Simulation summary

We ran DFT (PBEsol) on HfNb2Si2(100) surface in #127 (6.8 Å thick film) and found that its E_vac − E_F is 4.2 eV.